Simulation summary

Formula & Space group & Functional & Remark & Formation energy [eV/atom] \\
\hline
hafnium titanium nitride (Hf2TiN3) & P-3m1 & PET-MAD-S 1.6 (machine-learned potential) & - & -1.93 \\
intermetallic CoCuAl2 & Fm-3m & DFT (PBEsol) & - & -0.38 \\
WMoCSi & P3m1 & r2SCAN meta-GGA & - & -0.04 \\
intermetallic Ti3RuOs2 & P-3m1 & DFT (PBEsol) & - & -0.73 \\
ordered Zr0.75Ti0.25N & Pm-3m & PET-OMat-S (machine-learned potential) & - & -1.76 \\
ordered PtTe0.75S0.25 & I-42m & DFT (PBEsol) & doubtful & -0.19 \\
intermetallic Ta3Sn & Pm-3n & DFT (PBEsol) & - & -0.08 \\
AlBNP & R3m & SCAN & doubtful: it includes the strain energy of another functional's geometry & -0.92 \\